Calculated properties

Compound & Symmetry & Theory & Calculated bandgap energy [eV] \\
\hline
Hg$_8$Zn$_3$MnSe$_{12}$ & P1, #1 & HSE & 0.7 \\